Task: estimate the PET-OMAD-S (machine-learned potential) result for ReSnTeS2Se [Cm] ((010) biaxial strain, ε = +3%).
Answer: atomic volume 24.8 A^3/atom

Q: What does PBEsol give for Ge3Si2C [Cm] ((001) biaxial strain, ε = +1%)?
A: The DOS near EF (about ±0.2 eV) is 0.091 states/eV per atom, the E(ε) − E(0) is 2.027 meV/atom and the mean in-plane normal stress in the tension-positive convention is 1.965 GPa.

Task: estimate the SG4 result for In4NP2As [Pm] ((100) biaxial strain, ε∥ = -3%, ε⊥ = 0).
Answer: E(ε) − E(0) 24.27 meV/atom and mean in-plane normal stress in the tension-positive convention -5.881 GPa

Q: What does PET-MAD-S 1.6 (machine-learned potential) give for NbGe [Immm] (uniaxially strained by +1.5% along [100], zero transverse strain)?
A: The E(ε) − E(0) is 1.772 meV/atom and the tension-positive uniaxial stress is 2.140 GPa.